{"formula": "bare bixbyite In2O3(111)", "case": "reaction In* + TaF5(g) → [1 Ta in In's place, with 2 F adsorbed]* + InF3(g) at a top In atom (originally bonded to 5 O), 1.78 nm² cell", "xc": "rev-vdW-DF2//r2SCAN+rVV10", "remark": "not checked against measurements", "reaction energy of the conversion [eV]": 0.54}
{"formula": "fcc Cu(001)/O/fcc Cu(001) junction with 3.5 O atoms per nm²", "case": "sequence from the lowest layer up, close-packed atomic rows parallel to each other", "xc": "LAK + Landauer transport", "remark": "the same calculation in r2SCAN missed its lab check on sharp joins of pure metals; an idealized interface", "specific resistance [fΩ m²]": 0.501, "mean electron reflection probability [%]": 35.7, "Landauer conductance per area [×10¹⁵ S/m²]": 0.7126}
{"formula": "a-HfO2 (6.7 OH/nm²)", "case": "reaction O-H* + HfI4 → O-HfI3* + HI at a full inhibitor layer of butanethiol (bound by BuSH + OH* → C4H9S* + H2O; 3.3 per nm²), less one molecule per cell,, lateral cell area: 1.19 nm²", "xc": "r2SCAN+rVV10", "remark": "not checked against measurements; one patch of a glass that a learned potential made", "reaction energy (from the separated reactants to the adsorbed products) [eV]": -0.96}
{"formula": "otherwise clean GaN(11-20)", "case": "reaction OH* → O* + H* (decomposition of an adsorbed fragment; the group's H moves to a surface N atom that is three or more bonds from its site, and its O atom bonds to a surface Ga atom that is two bonds from its site) at two bonded surface atoms (Ga-OH and N-H), periodic cell with a 1.14 nm² cross section", "xc": "HSE06-D3(BJ)//r2SCAN+rVV10", "remark": "its k-points omit Γ, so the gap may be too wide", "computed gap of the thin slab with its surface states (before the step) [eV]": 3.60, "highest occupied level of the slab (before the step, relative to vacuum) [eV]": -6.60, "lowest unoccupied level of the slab (before the step, relative to vacuum) [eV]": -3.00, "computed gap of the thin slab with its surface states (at the transition state) [eV]": 3.52, "computed gap of the thin slab with its surface states (with the products adsorbed) [eV]": 3.56}
{"formula": "gas-phase ion-pair formation e⁻ + MoO(acac) → MoO⁺ + acac⁻ + e⁻", "case": "acac: acetylacetonato", "xc": "ωB97M-V//ωB97X-D3(BJ)", "remark": "not checked against measurements; a ground state's spin is unsure", "thermochemical threshold energy at 0 K [eV]": 9.92}
{"formula": "amorphous In-Ga-Zn-O (In:Ga:Zn = 5:1:6)", "case": "Zn atom (neighbours O at 1.97, 1.99, 2.00 and 2.01 Å; nearest metal Zn at 2.64 Å; 4.08 Å from the defect) at an O vacancy (charge +1; the missing O was bonded to 1 In and 3 Zn; nearest metals In at 1.6 Å, Zn at 2.0 Å, Zn at 2.2 Å, Zn at 2.6 Å and Zn at 3.0 Å)", "xc": "LAK on r2SCAN geometries", "remark": "not checked against measurements; a learned potential made the glass; the isotropic part lacks core polarization; this form is never the stable one in HSE06", "isotropic ⁶⁷Zn hyperfine coupling [MHz]": 9.9, "principal ⁶⁷Zn hyperfine value (smallest in size) [MHz]": 8.9, "principal ⁶⁷Zn hyperfine value (middle in size) [MHz]": 9.3, "principal ⁶⁷Zn hyperfine value (largest in size) [MHz]": 11.3}
{"formula": "reaction 15 Ni2Si(s) + Ni(iPr-dad)2(g) → Ni31Si12(s) + Si3N4(s) + 8 C(s) + 8 CH4(g)", "case": "iPr-dad: 1,4-diisopropyl-1,4-diazabutadiene", "xc": "RPBE//rev-vdW-DF2", "remark": "this method missed its lab check, putting depositions too far uphill", "electronic reaction energy [eV]": -8.78, "reaction free energy with each gas at 1 bar (200 °C) [eV]": -13.59, "reaction free energy with each gas at 1 bar (300 °C) [eV]": -14.44, "reaction free energy with each gas at 1 bar (400 °C) [eV]": -15.28}
{"formula": "dissociative attachment of a free electron to HfCl2(NH2)2 (gas phase, products HfCl(NH2)2⁻ and Cl)", "xc": "r2SCAN-D4//ωB97X-D3(BJ)", "remark": "not checked against measurements", "thermochemical threshold energy at 0 K [eV]": 4.97}
{"formula": "clean W(110) surface", "case": "reaction Mo(NtBu)2(NMe2)2 → Mo(NtBu)(NMe2)2* + NtBu* (Mo(NtBu)2(NMe2)2 = bis(tert-butylimido)bis(dimethylamido)molybdenum) at a full inhibitor layer of 3-hexyne (bound by hexyne → C6H9* + ½ H2; 3.4 per nm²), less one molecule per cell,, in-plane cell area 1.48 nm², pressure of the gas 10 Pa", "xc": "transition-state theory on rev-vdW-DF2//r2SCAN+rVV10", "remark": "not checked against measurements; from a constrained structure, not a true saddle; with estimated vibrations", "log10 of the rate constant of the reaction from the adsorbed state in s⁻¹ (250 °C)": -38.7}
{"formula": "tungsten adatom defect on an unsupported 2H-WS2 monolayer with 2% in-plane biaxial tensile strain", "xc": "r2SCAN+rVV10 + SOC", "remark": "the same atoms are lower as another defect; such values missed their lab check", "transition level above valence band (+1/0) [eV]": 0.17, "transition level below conduction band (+1/0) [eV]": 1.26, "transition level relative to the vacuum level (+1/0) [eV]": -5.63, "transition level above valence band (0/-1) [eV]": 1.54, "transition level below conduction band (0/-1) [eV]": -0.11, "transition level relative to the vacuum level (0/-1) [eV]": -4.25}
{"formula": "gas-phase dissociation AlMe2(OSiH3) → AlMe(OSiH3) + CH3", "xc": "r2SCAN-D4//ωB97X-D3(BJ)", "remark": "not checked against measurements", "bond dissociation energy at 0 K [eV]": 3.25}
{"formula": "reaction Co(CO)3(NO)(g) + Al(CH3)3(g) → CoAl(s) + HCN(g) + 4 CO(g) + 5/2 H2(g) + CH3(g)", "xc": "optB88-vdW//rev-vdW-DF2", "remark": "this method missed its lab check, putting depositions too far uphill", "electronic reaction energy [eV]": 4.75, "reaction free energy with each gas at 1 bar (200 °C) [eV]": 0.11, "reaction free energy with each gas at 1 bar (300 °C) [eV]": -0.70, "reaction free energy with each gas at 1 bar (400 °C) [eV]": -1.51}